In the lab, Ni (Fm-3m) shows a C44 of 118.5 GPa (298 K). At the GGA-PBEsol level, γ-Ni shows an elastic stiffness constant C33 of 321 GPa, an elastic stiffness constant C44 of 151 GPa and an elastic stiffness constant C66 of 151 GPa.